{"formula": "interstitial O at the Σ7 (321)[-111] symmetric tilt grain boundary in bcc W", "case": "one O atom per 0.38 nm² of boundary, pulled along its normal at 0 K with the lateral lattice held, 60-site bicrystal 5.5 Å across at its narrowest with boundaries 13 Å apart, strain counted from the clean bicrystal's length", "xc": "r²SCAN", "distance between the W-W neighbours that the load stretches most (at 0% strain) [Å]": 3.10, "r_void (largest void, to the closest nucleus) at 0% applied strain [Å]": 2.1}